First-principles data

* Ru at the Σ9 (114)[1-10] symmetric tilt boundary in face-centred cubic Cu, replacing Cu, 3.69 solute atoms per nm²: PBEsol + Landauer transport (remark: the same calculation in r2SCAN missed its lab check on pure metals' clean boundaries; a lower structure may exist; may not be converged) segregation-induced change in GB specific resistance 0.268 fΩ m², ASR (area-specific resistance) 0.385 fΩ m², mean probability of electron backscattering at the interface 30.4 %, Landauer–Büttiker conductance per unit area 0.7900 ×10¹⁵ S/m²
* F at the Σ3 (111)[1-10] symmetric tilt grain boundary (coherent twin) in fcc Ir, substituting for Ir, 1.3 solute atoms per nm²: PBEsol + Landauer transport (remark: the same calculation in r2SCAN missed its lab check on pure metals' clean boundaries; may not be converged) segregation-induced change in GB specific resistance 0.132 fΩ m², ASR (area-specific resistance) 0.229 fΩ m², mean probability of electron backscattering at the interface 30.5 %, Landauer–Büttiker conductance per unit area 1.332 ×10¹⁵ S/m²
* Sc-decorated Σ5 (310)[001] symmetric tilt grain boundary in bcc Mo, replacing Mo, 3.19 solute atoms per nm²: r2SCAN + Landauer transport (remark: this method missed its lab check on pure metals' clean boundaries; may not be converged) segregation-induced change in GB specific resistance 0.329 fΩ m², ASR (area-specific resistance) 0.997 fΩ m², mean probability of electron backscattering at the interface 55.0 %, Landauer–Büttiker conductance per unit area 0.5521 ×10¹⁵ S/m²
* Al-decorated Σ5 (210)[001] symmetric tilt grain boundary in bcc W, replacing W, 1.11 solute atoms per nm²: LAK + Landauer transport (remark: the same calculation in r2SCAN missed its lab check on pure metals' clean boundaries; may not be converged) segregation-induced change in GB specific resistance 0.15 fΩ m², ASR (area-specific resistance) 1.74 fΩ m², mean probability of electron backscattering at the interface 56.6 %, Landauer–Büttiker conductance per unit area 0.3243 ×10¹⁵ S/m²
* RuAl (CsCl prototype) with Ru replaced by P at the Σ5 [001](210) STGB, 2.51 solute atoms/nm²: PBEsol + Landauer transport (remark: the same calculation in r2SCAN missed its lab check on pure metals' clean boundaries; the solute changed the boundary's structure; may not be converged) segregation-induced change in GB specific resistance 0.81 fΩ m², ASR (area-specific resistance) 2.51 fΩ m², mean probability of electron backscattering at the interface 77.1 %, Landauer–Büttiker conductance per unit area 0.3075 ×10¹⁵ S/m²